[r²SCAN] InNiF6 (R-3): max. atomic spin moment ms = 2.248 Bohr magnetons
[PBEsol0] CrAlSe3 (Cmc2_1, no. 36): max. atomic spin moment ms = 3.159 Bohr magnetons